| Compound | Symmetry | Case | Method | Remark | Result |
|---|---|---|---|---|---|
| Sc2Hf2Zr | R-3m | neutral Zr-on-Sc antisite, 35-atom cell | r2SCAN | - | density of states within about 0.4 eV of the Fermi level 1.392 states/eV per atom |
| (100)-oriented LaRhAgGa2 surface | #129 | 8.6-Å-thick slab | PBEsol | - | work function 3.94 eV |
| MgLaZnIn2 | #119 | - | HISS | - | density of states within about 0.2 eV of the Fermi level 0.223 states/eV per atom |
| CsCl-type LuCd | Pm-3m | (110) surface, 10.2 Å film | PBEsol | - | surface energy 1.20 J/m² |
| SrCaCr2O8 | #12 | - | LDA+U | doubtful: it includes the strain energy of another functional's geometry | energy of mixing from CaCrO4 and SrCrO4 in the Imma structure -0.483 meV/atom |
| InGa4BP6 | Cm | - | MACE-MPA-0 (machine-learned potential) | - | volume 20.3 Å³ per atom |
| Mg5RhAg | #123 | - | rSCAN | - | density of states within about 0.4 eV of the Fermi level 0.386 states/eV per atom |
| Y4As2PSb | #65 | - | PBEsol | - | energy of formation -1.50 eV per atom |
| Ag2HfS2Te | #12 | - | PBEsol | - | volume 24.4 Å³ per atom |
| Au2Sb | P63/mmc | (0001) surface, 17.1 Å film | rVV10 | - | work function 4.92 eV |
| Ba2Tb2Co4O11 | #47 | - | PBEsol | - | density of states within about 0.4 eV of the Fermi level 1.284 states/eV per atom; spin polarisation near the Fermi level -78.71 %; largest spin moment on one atom 5.989 μB |
| SnGeO4 | #65 | - | SevenNet-0+D3(BJ) (machine-learned potential) | - | volume 11.0 Å³ per atom |
| (100)-oriented BaMnFeAs2 surface | #119 | 5.9-Å-thick slab | r2SCAN | doubtful | net moment 1.26 μB per atom |
| (100)-oriented Fr2SnI4 surface | #139 | 12.3-Å-thick slab | PBEsol | - | electron affinity 3.33 eV |
| ScHfCuGa | #216 | - | rMS-RPBEl | - | net moment 0.00 μB per atom |
| YAu2In | - | slab model of the (110) surface, approx. thickness 7 Å, Hg instead of the outermost Au | PBEsol | - | mean distance to the nearest neighbour 2.966 Å; height between the outermost atoms 5.817 Å; distance from a replaced site to the nearest atom of the rest of the film 2.986 Å |
| Au2InSn | - | (100) film, about 8 Å thick ({11-20} on the underlying hexagonal axes), with Ag for the outermost In | PBEsol | - | work function 4.49 eV |
| CaCdOS | Pmm2 | - | HSE06 | - | energy of formation -1.70 eV per atom |
| (100)-oriented K2LiScCl6 surface | #87 | 13.8-Å-thick slab | MS0 | doubtful: it includes the strain energy of another functional's geometry | surface energy 0.29 J/m² |
| (11-20)-oriented Ge3Si2C surface | #156 | 5.5-Å-thick slab | PBEsol | - | work function 4.58 eV |
| (101)-oriented Ti3Ru2Cu surface | #123 | 8.7-Å-thick slab | PET-OMAD-S (machine-learned potential) | - | surface energy 2.55 J/m² |
| LuF3 | Pm-3m | neutral F interstitial, 32-atom cell, Lu-rich | HSE06 | - | defect formation energy 6.37 eV |
| (010)-oriented Ti2TaRu3 surface | #65 | 6.5-Å-thick slab | PET-OMat-S (machine-learned potential) | - | surface energy 2.32 J/m² |
| TiTa2Ge2 | #127 | - | PBEsol | - | volume 16.0 Å³ per atom |
| Hf3TiN4 | P4/mmm | neutral N vacancy (next to 2 Hf and 4 Ti), 32-atom cell, from the pure elements | MACE-MPA-0 (machine-learned potential) | - | defect formation energy 2.87 eV |
| Mg2Ag5Cu | #55 | Ag_Mg^{×}, vs. pure elements, 32 atoms/cell | PBEsol | - | defect formation energy 0.62 eV |
| KPrTe2 | R-3m | - | PBEsol | doubtful | density of states within about 0.2 eV of the Fermi level 1.692 states/eV per atom |
| TiV5Sb2 | P-4m2 | neutral H interstitial, 32-atom cell | r2SCAN | - | largest shift of a host atom 0.051 Å |
| (010)-oriented Na3H2I surface | #71 | 9.4-Å-thick slab | HSE06 | - | surface energy 0.21 J/m² |
| NaBe4As3 | #123 | - | r2SCAN | - | lattice constant a 3.722 Å; lattice constant c 9.442 Å |
| (100)-oriented NbSiC2 surface | #31 | 7.9-Å-thick slab | r2SCAN | - | surface energy 1.94 J/m² |
| BaCaPt2Ga2 | #164 | - | PBEsol | - | energy of formation -0.80 eV per atom |